Computed values

formula  space group  functional  result
DyNiZn  No. 189  r²SCAN  lightness (L*) 79; CIELAB a* 3; b* -2; CIELAB chroma C* 3
Tl2MnBr3F  No. 71  r2SCAN+U+rVV10  enthalpy of formation -1.43 eV per atom